Calculations on Ge₃₁B [I4̄3m, no. 217] (no spin) with r²SCAN yield a ρ_calc of 5.30 g/cm^3, a cohesive energy of 3.92 eV atom⁻¹ and a density of states at the Fermi energy of 0.108 per eV per atom.
Calculations on ThPt₂Zn₄ [P4₂/mnm, no. 136] with r²SCAN yield a ρ_calc of 12.11 g/cm^3, an E_hull (compound itself excluded from the hull) of -40 meV per atom, a cohesive energy of 4.04 eV atom⁻¹ and a density of states at the Fermi energy of 0.46 per eV per atom.
With PBE0, we obtain for AgSc₇B₂₄O₄₈ [C2, no. 5] a ρ_calc of 2.59 g/cm^3 and an E_hull (compound itself excluded from the hull) of 49 meV per atom.
With r2SCAN+rVV10, we obtain for BaLa₂O₄ [Fd3̄m, no. 227] a ρ_calc of 5.57 g/cm^3, an E_hull (compound itself excluded from the hull) of 46 meV per atom and a cohesive energy of 6.60 eV atom⁻¹.
In experiments on SnF2 (C2/c), the cohesive energy is 3.81 eV per atom (heats of formation). In experiments on SnF2 (monoclinic, C2/c), the density is 4.8749 g/cm³ (single crystal, 293 K, buoyancy). With r2SCAN+rVV10, we obtain for beta-tin difluoride a ρ_calc of 5.10 g/cm^3, an E_hull (compound itself excluded from the hull) of 13 meV per atom and a cohesive energy of 4.18 eV atom⁻¹.
With r²SCAN, we obtain for ZrVW [Imma, no. 74] a ρ_calc of 10.33 g/cm^3, an E_hull (compound itself excluded from the hull) of 11 meV per atom, a cohesive energy of 6.18 eV atom⁻¹ and a density of states at the Fermi energy of 1.17 per eV per atom.
With r²SCAN, we obtain for Li₆₀Ta₁₁PO₆₀ [C2/m, no. 12] a ρ_calc of 4.48 g/cm^3, an E_hull (compound itself excluded from the hull) of 29 meV per atom and a cohesive energy of 5.17 eV atom⁻¹.
With r²SCAN, we obtain for Sr₇Mn₄AlSb₄O₂₄ [P1, no. 1] a ρ_calc of 5.70 g/cm^3, an E_hull (compound itself excluded from the hull) of 70 meV per atom, a cohesive energy of 5.11 eV atom⁻¹ and a density of states at the Fermi energy of 0.10 per eV per atom.
With r²SCAN, we obtain for Hf₂Zr₈ZnSb₅ [I422, no. 97] a ρ_calc of 8.46 g/cm^3, an E_hull (compound itself excluded from the hull) of 3 meV per atom, a cohesive energy of 5.25 eV atom⁻¹ and a density of states at the Fermi energy of 0.62 per eV per atom.
With r2SCAN+rVV10, we obtain for Ta₃Te₄S₂ [C2/m, no. 12] a ρ_calc of 8.22 g/cm^3, an E_hull (compound itself excluded from the hull) of 37 meV per atom, a cohesive energy of 5.25 eV atom⁻¹ and a density of states at the Fermi energy of 0.32 per eV per atom.
As measured, CuAlO2 (R-3m) has a density of 5.104 g/cm³ (rhombohedral, X-ray). With r2SCAN+rVV10, we obtain for delafossite CuAlO2 [R-3m] a ρ_calc of 5.18 g/cm^3, an E_hull (compound itself excluded from the hull) of -20 meV per atom and a cohesive energy of 5.72 eV atom⁻¹.
With r²SCAN, we obtain for Sc₄ZrN₅ [I4/m, no. 87] a ρ_calc of 4.93 g/cm^3, an E_hull (compound itself excluded from the hull) of -1 meV per atom, a cohesive energy of 6.74 eV atom⁻¹ and a density of states at the Fermi energy of 0.15 per eV per atom.
Calculations on La2Ni4GeSb3 [P-4m2] with r²SCAN yield a ρ_calc of 8.14 g/cm^3, an E_hull (compound itself excluded from the hull) of 16 meV per atom, a cohesive energy of 4.53 eV atom⁻¹ and a density of states at the Fermi energy of 0.49 per eV per atom.
With r²SCAN, we obtain for BaNi₅Ge₃ [Cmcm, no. 63] a ρ_calc of 7.71 g/cm^3, an E_hull (compound itself excluded from the hull) of 3 meV per atom, a cohesive energy of 4.50 eV atom⁻¹ and a density of states at the Fermi energy of 0.50 per eV per atom.
Calculations on Sc₂ZrC₂ [R3̄m, no. 166] with r²SCAN yield a ρ_calc of 4.19 g/cm^3, an E_hull (compound itself excluded from the hull) of 8 meV per atom, a cohesive energy of 6.54 eV atom⁻¹ and a density of states at the Fermi energy of 0.41 per eV per atom.
Calculations on MoRu6Al5 [Cmmm] with r²SCAN yield a ρ_calc of 8.57 g/cm^3, an E_hull (compound itself excluded from the hull) of -4 meV per atom, a cohesive energy of 5.78 eV atom⁻¹ and a density of states at the Fermi energy of 0.54 per eV per atom.
Calculations on Ni₄TiGeO₈ [F4̄3m, no. 216] with r2SCAN+U+rVV10 yield a ρ_calc of 5.66 g/cm^3 and an E_hull (compound itself excluded from the hull) of 6 meV per atom.
With r²SCAN, we obtain for LaRh₄Ge₆ [I4̄2m, no. 121] a ρ_calc of 8.32 g/cm^3, an E_hull (compound itself excluded from the hull) of 44 meV per atom, a cohesive energy of 5.08 eV atom⁻¹ and a density of states at the Fermi energy of 0.31 per eV per atom.
With r²SCAN, we obtain for Zr2ZnAs [P21/m] a ρ_calc of 7.22 g/cm^3, an E_hull (compound itself excluded from the hull) of 39 meV per atom, a cohesive energy of 4.78 eV atom⁻¹ and a density of states at the Fermi energy of 0.44 per eV per atom.
Experiment gives As2Te3 (monoclinic, C2/m) a density of 6.25 g/cm³. With rev-vdW-DF2, we obtain for β-diarsenic tritelluride [R3̄m, no. 166] a ρ_calc of 6.26 g/cm^3 and an E_hull (compound itself excluded from the hull) of -5 meV per atom.
Calculations on Ga2V3O8 [Cmce] with r²SCAN yield a ρ_calc of 5.04 g/cm^3, an E_hull (compound itself excluded from the hull) of 37 meV per atom and a cohesive energy of 5.67 eV atom⁻¹.
Calculations on ErPSe4 [P-1] with r2SCAN+D4 yield a ρ_calc of 5.28 g/cm^3 and an E_hull (compound itself excluded from the hull) of -36 meV per atom.
With GGA-PBEsol, we obtain for W₂Mo₃Si₃ [Ibam, no. 72] a ρ_calc of 10.90 g/cm^3 and a density of states at the Fermi energy of 0.51 per eV per atom.
Calculations on TiNbB2 [Amm2] with r²SCAN yield a ρ_calc of 6.13 g/cm^3, an E_hull (compound itself excluded from the hull) of -1 meV per atom, a cohesive energy of 6.73 eV atom⁻¹ and a density of states at the Fermi energy of 0.40 per eV per atom.
With r²SCAN, we obtain for Ba₆CeO₈ [Fm3̄m, no. 225] a ρ_calc of 5.58 g/cm^3, an E_hull (compound itself excluded from the hull) of 21 meV per atom and a cohesive energy of 5.56 eV atom⁻¹.
With r2SCAN+U, we obtain for Mg₂FeAlTi₂(PO₄)₆ [R3, no. 146] a ρ_calc of 3.12 g/cm^3 and an E_hull (compound itself excluded from the hull) of 2 meV per atom.
With r2SCAN+rVV10, we obtain for Cs₂CaF₄ [I4/mmm, no. 139] a ρ_calc of 4.33 g/cm^3, an E_hull (compound itself excluded from the hull) of -1 meV per atom and a cohesive energy of 4.59 eV atom⁻¹.
Calculations on Pd₁₅P₂ [R3̄, no. 148] with r2SCAN+rVV10 yield a ρ_calc of 10.99 g/cm^3, an E_hull (compound itself excluded from the hull) of 2 meV per atom, a cohesive energy of 4.61 eV atom⁻¹ and a density of states at the Fermi energy of 0.35 per eV per atom.
With r2SCAN+rVV10, we obtain for YCuTeSe [P21/c] a ρ_calc of 6.55 g/cm^3, an E_hull (compound itself excluded from the hull) of 22 meV per atom and a cohesive energy of 4.69 eV atom⁻¹.
Calculations on Y4Fe3Al16 [Pm] with r²SCAN yield a ρ_calc of 3.87 g/cm^3, an E_hull (compound itself excluded from the hull) of 93 meV per atom, a cohesive energy of 4.16 eV atom⁻¹ and a density of states at the Fermi energy of 0.37 per eV per atom.
With HSEsol, we obtain for Ga₇Al₈GeSb₁₆ [P1, no. 1] a ρ_calc of 4.94 g/cm^3 and an E_hull (compound itself excluded from the hull) of 35 meV per atom.
Calculations on double perovskite Ba₂MgMoO₆ with r²SCAN yield a ρ_calc of 6.14 g/cm^3 and a cohesive energy of 5.74 eV atom⁻¹.